When the reaction MoO2Cl2 → MoO2Cl* + Cl* at a full inhibitor layer of butanoic acid (bound by nPrCOOH → C4H7O* + O* + ½ H2; 3.9 per nm²), less one molecule per cell, on bare Mo(110) (1.54 nm² cell, gas at 10 Pa) is calculated with transition-state theory on r²SCAN+rVV10 (remark: not checked against measurements; with estimated vibrations), the base-10 logarithm of the per-site forward rate in s⁻¹ at 400 °C, assuming no reverse reaction is 4.2.
We ran r²SCAN+rVV10 on an anatase cell of 16 TiO2 units with 1 of its titanium atoms replaced by tin (stress-free, space group P-4m2, the ideal anatase cell's axes a ≤ b) (remark: this method missed its lab check) and found that its ω_soft (E ∥ a) is 243 cm-1, its soft-mode frequency (E ∥ b) is 243 cm-1, its soft-mode wavenumber along c is 329 cm-1, its soft-mode fraction of the ionic dielectric constant along a is 0.64, its soft-mode fraction of the ionic dielectric constant along b is 0.64 and its fractional soft-mode contribution to ε_ion along c is 0.69.
When wurtzite AlN alloyed with B at 16.7% of the cation sites ((0001) film at +3% biaxial strain, one quasi-random Al40B8N48 cell, single domain) is calculated with LDA (remark: the same calculation in r2SCAN+rVV10 missed its lab check), the out-of-plane d33,f of a substrate-clamped film is 7.72 pm/V.
When the gas-phase MoF6 + AlCl3 ligand-exchange product complex before dissociation into MoClF5 and AlCl2F (singlet) is calculated with ωB97M-V//ωB97X-D3(BJ) (remark: not checked against measurements), the H_rel (298 K, separated reactants as zero) is -65.6 kJ mol⁻¹.
When a Ru-for-C substitution in 3C-SiC (F-43m, No. 216) (neutral, 1e20 defects/cm³) is calculated with HSE06 (partly with r²SCAN force constants) + T-matrix and Boltzmann transport (remark: the same calculation in r2SCAN missed its lab check; from a small supercell, whose images affect the defect strongly), the average mass-only phonon-defect scattering rate at 2 THz is 0.83 ns⁻¹, the average mass-only phonon-defect scattering rate at 3 THz is 6.2 ns⁻¹, the average mass-only phonon-defect scattering rate at 4 THz is 39 ns⁻¹, the average mass-only phonon-defect scattering rate at 6 THz is 350 ns⁻¹, the average mass-only phonon-defect scattering rate at 8 THz is 92 ns⁻¹ and the average mass-only phonon-defect scattering rate at 12 THz is 68 ns⁻¹.
We ran ωB97X-D3(BJ) on gaseous Y(vinyl)Cl2⁺ (doublet, rearranged, cation of: dichloro(vinyl)yttrium) and found that its zero-point energy EZP is 1.114 eV, its harmonic wavenumber of the lowest-frequency vibration is 35 cm-1 and its highest harmonic frequency ω_max is 3196 cm-1.
We ran scalar-relativistic CCSD(T) on an isolated system of one neutral arsenic atom and one neutral tungsten atom (lowest electronic state found, relative to the separate atoms) (remark: not checked against measurements; lacks spin-orbit coupling, which matters here) and found that its interaction energy at a separation of 1 Å is 186.4 eV, its interaction energy at a separation of 1.1 Å is 118.3 eV, its interaction energy at a separation of 1.3 Å is 48.35 eV, its interaction energy at a separation of 1.4 Å is 30.21 eV, its interaction energy at a separation of 1.5 Å is 17.99 eV and its interaction energy at a separation of 1.6 Å is 9.700 eV.
We ran transition-state theory on HSE06-D3(BJ)//r²SCAN+rVV10 on the reaction O-H* + Hf(NMe2)4 → O-Hf(NMe2)3* + HNMe2 (Hf(NMe2)4 = tetrakis(dimethylamido)hafnium) at a full inhibitor layer of trichloro(propyl)silane (bound by Si(nPr)Cl3 + H* → SiC3H7Cl2* + HCl; 2.5 per nm²), less one molecule per cell, on a-HfO2 (6.7 OH/nm²) (1.19 nm² cell, gas at 10 Pa) (remark: not checked against measurements; a surface atom is drawn up, over an unknown barrier; from a constrained structure, not a true saddle; one patch of a glass that a learned potential made; the top may be a constrained point on the way into the layer; with estimated vibrations) and found that its base-10 logarithm of the per-site net rate in s⁻¹ at 150 °C, assuming no competing reactions is -7.8, its base-10 logarithm of the per-site net rate in s⁻¹ at 250 °C, assuming no competing reactions is -7.4 and its base-10 logarithm of the per-site net rate in s⁻¹ at 350 °C, assuming no competing reactions is -7.0.
When C-substituted GaAs (F-43m, 1.56% C occupancy on the As site, 3.4×10²⁰ cm⁻³) (periodic array of neutral dopants, at the undoped r2SCAN lattice, no spin-orbit coupling) is calculated with TASK on r²SCAN geometries (remark: not checked against measurements), the εv − εF is 0.146 eV and the conduction band edge energy measured from the Fermi level is 1.579 eV.
When Y2Ru3Ge5 (Ibam) (r2SCAN structure, axes c < a < b) is calculated with HSE06 + Boltzmann transport with a constant mean free path (remark: the same calculation in r2SCAN missed its lab check; this method found a gap on its coarse mesh, which may be false; the mean Hall coefficient's sign depends on the scattering that is assumed; so anisotropic that a polycrystal's value can lie far from the mean), the ordinary RH at 295 K (H ∥ a, low-field limit, negative if electron-like) is -48.5 ×10⁻¹⁰ m³/C, the ordinary RH (B ∥ b, B → 0, 295 K) is 2.86 ×10⁻¹⁰ m³/C, the low-field ordinary RH (295 K, H ∥ c) is -5.79 ×10⁻¹⁰ m³/C and the low-field ordinary Hall constant at 295 K, averaged over field directions (positive if hole-like) is -17.1 ×10⁻¹⁰ m³/C.
When an O atom (bonded to 2 In and 2 Zn; 3.77 Å from the defect) at interstitial H (charge +1; as a hydroxyl; nearest metals Zn at 2.4 Å, Zn at 2.4 Å, Zn at 2.4 Å, In at 2.5 Å and In at 2.7 Å) in amorphous indium zinc oxide with an atomic In:Zn ratio of 1:3 is calculated with HSE06 on r²SCAN geometries (remark: such values missed their lab check; a learned potential made the glass), the ¹⁷O C_Q is -2.15 MHz.
When orthorhombic LaSn2 intermetallic (Cmmm, No. 65) (r2SCAN structure, axes a < c < b) is calculated with HSE06 + Boltzmann transport with a constant mean free path (remark: the same calculation in r2SCAN missed its lab check), the 1/(e·abs(mean RH)) at 295 K is 2.78 ×10²² cm⁻³ and the Hall mobility per nanometre of carrier mean free path (T = 295 K) is 1.11 cm²/Vs.
When orthorhombic iridium germanide (IrGe) (Pnma, No. 62) (r2SCAN structure, axes b < a < c) is calculated with r²SCAN, the mean Fermi velocity vF is 5.94 ×10⁵ m/s.
We ran r²SCAN+rVV10//rev-vdW-DF2 on the CHC adlayer on the Si-terminated Mo5Si3(110) surface (1.01 nm² cell) (remark: not checked against measurements; the surface itself rearranges; at best metastable in rev-vdW-DF2; a forced packing, past saturation) and found that its average formation energy per adsorbate at a coverage of 12.9 nm⁻², relative to gas-phase CH4 and H2 is 4.49 eV.
We ran DD-RSH-CAM on an Er-for-Y substitution in YAG (Y3Al5O12) (remark: this charge state isn't settled) and found that its nearest-neighbor Er-O distance (charge state +2) is 2.27 angstrom, its off-center distance of the Er dopant, charge state +2 is 0.23 angstrom, its nearest-neighbor Er-O distance (charge state 0) is 2.31 angstrom and its off-center distance of the Er dopant, charge state 0 is 0.00 angstrom.
We ran PBEsol on r²SCAN geometries on the I2 stacking fault on (0001) in hexagonal indium nitride (InN) (P63mc, No. 186) (under 3% compressive strain along the plane's normal, counting the work against that constant stress) (remark: not checked against measurements) and found that its fault energy per unit area is 99.3 mJ/m².
We ran PBEsol ΔSCF on r²SCAN+rVV10 geometries on a Cl atom (in Cl4Si2; bonded to Si, and to Ni of the surface) of reacted Si2Cl6 (split into Cl4Si2 (on Ni and Si) and 2 × Cl (on Si)) on clean NiSi(010) (Pnma setting, b the shortest axis) (coverage 0.89 per nm²) (remark: not checked against measurements; the thin slab distorts; the surface is metastable, as it has a lower form; other products may be lower) and found that its chemical shift of the chlorine 2p3/2 binding energy relative to chlorine bonded to silicon in Si2Cl6 vapour, corrected by adding the work function of the adsorbate-free surface is -2.62 eV.
We ran binary-encounter-Bethe (BEB) theory on Hartree-Fock orbitals with an ωB97M-V threshold on gaseous TeOCl (name: chlorooxotellurium) (remark: not checked against measurements) and found that its electron-impact TICS at 70 eV is 8.54 Å², its electron-impact TICS at 100 eV is 8.23 Å², its electron-impact TICS at 200 eV is 6.43 Å², its electron-impact TICS at 500 eV is 3.73 Å² and its electron-impact TICS at 1000 eV is 2.25 Å².
We ran r²SCAN ΔSCF on r²SCAN+rVV10 geometries on a C atom (bonded to H, O and C) of gaseous butanal (isolated molecule) and found that its binding energy Eb of the carbon 1s level with respect to the vacuum level on a scale anchored to one measured peak is 293.65 eV, its ΔBE(C 1s) vs. gas-phase CH4 (reference C bonded to 4 H) is 2.81 eV, its C 1s initial-state shift vs. C bound to 4 H in CH4(g) is 3.09 eV and its final-state relaxation contribution to the C 1s chemical shift from carbon bonded to 4 hydrogen atoms in the free CH4 molecule is -0.28 eV.
We ran ωB97M-V//ωB97X-D3(BJ) on the gas-phase dissociation GeCl(OEt)⁺ → GeCl + OEt⁺ (rearranged) (remark: not checked against measurements) and found that its dissociation energy D_0 is 0.59 eV.
When the etch step Cl2(g) → Cl (on 1 Al) + Cl (on 1 O) (Cl2 breaking its Cl-Cl bond) on bare (0001) surface of α-Al2O3 (1.37 nm² cell) is calculated with transition-state theory on ωB97M-V//r²SCAN+rVV10 (remark: not checked against measurements), the log10 of the reaction rate per free site (s⁻¹) from the gas at 1 Torr and 25 °C is 0.4, the log10 of the reaction rate per free site (s⁻¹) from the gas at 1 Torr and 250 °C is 1.1, the log10 of the reaction rate per free site (s⁻¹) from the gas at 1 Torr and 600 °C is 1.7, the log10 of the rate constant (s⁻¹) from the adsorbed state at 25 °C is 5.1, the log10 of the rate constant (s⁻¹) from the adsorbed state at 250 °C is 8.2 and the log10 of the rate constant (s⁻¹) from the adsorbed state at 600 °C is 9.9.
When cubic NiAl intermetallic (Pm-3m, No. 221) (under a constant hydrostatic pressure of 8 GPa, in shear on (110) along [001], other stresses relaxed, stress and strain counted from the hydrostatic state) is calculated with RPBE, the true shear stress at a shear strain of 1.4% is 1.79 GPa, the true shear stress at a shear strain of 3.5% is 4.45 GPa, the true shear stress at a shear strain of 7% is 8.65 GPa, the true shear stress at a shear strain of 10.5% is 12.2 GPa, the true shear stress at a shear strain of 14% is 15.0 GPa and the true shear stress at a shear strain of 17.5% is 16.7 GPa.
We ran LAK + Boltzmann transport with a constant mean free path on Hf2Pd (I4/mmm) (r2SCAN structure) (remark: the same calculation in r2SCAN missed its lab check) and found that its ordinary RH at 295 K (H ∥ a, low-field limit, negative if electron-like) is 2.61 ×10⁻¹⁰ m³/C, its low-field ordinary RH (295 K, H ∥ c) is -1.01 ×10⁻¹⁰ m³/C and its low-field ordinary Hall constant at 295 K, averaged over field directions (positive if hole-like) is 1.40 ×10⁻¹⁰ m³/C.
We ran ωB97M-V//ωB97X-D3(BJ) on gaseous GeMe2Cl2 (name: dichlorodimethylgermane) and found that its contribution of germanium 4p atomic orbitals to the molecular orbital holding the excess electron in the relaxed anion is 35 %, its contribution of chlorine 3p atomic orbitals to the molecular orbital holding the excess electron in the relaxed anion is 28 %, its contribution of germanium 4s atomic orbitals to the molecular orbital holding the excess electron in the relaxed anion is 21 %, its contribution of carbon 2p atomic orbitals to the molecular orbital holding the excess electron in the relaxed anion is 7 % and its RMS radius of the excess-electron orbital in the relaxed anion is 2.1 angstrom.